Calculated properties

| Crystal | Symmetry | Theory | Result |
|---|---|---|---|
| BiSb3Te6 | Cm, No. 8 | MACE-MPA-0+D3(BJ) (machine-learned potential) | heat of formation -0.2 eV atom⁻¹ |
| CaInSnH | P3m1, No. 156 | PBEsol | lowest Γ-point phonon frequency excluding acoustic modes (imaginary reported as negative) 105.1 cm-1 |